Computed values

Formula	Symmetry	System	Functional	Remark	Result
monoclinic GeSiTi	C2/c, #15	(001) facet, 8.6 Å film	PBEsol	-	electronic DOS in a window of about ±0.2 eV centered on the Fermi energy 0.859 states/eV per atom
rhombohedral AlAs2Ga	R3m, #160	(11-20) facet, 10.0 Å film	r²SCAN	-	E_vac − E_VBM 5.38 eV
wurtzite AlP	P63mc	(10-10) surface, 10.0 Å film	r²SCAN	-	⟨dNN⟩ 2.315 Å; film thickness measured between the outermost atomic centers 8.162 Å; shortest interatomic contact 2.243 Å
tetragonal CGeSi2	P-4m2, #115	-	revPBE	doubtful: the cell and its end members may not have kept one structure	E_mix (ref. SiC and SiGe, both F-43m) 440.1 meV atom⁻¹